bare Ta(110), reaction CoCp(CO)2 → Co(C5H5)(CO)* + CO* (dissociative adsorption), 1.23 nm² cell | r2SCAN+rVV10 (remark: a structure isn't fully relaxed) | d(Co–C) at the TS (bond cleaved): 2.87 Å | lower bound on the TS imaginary frequency: 25 1/cm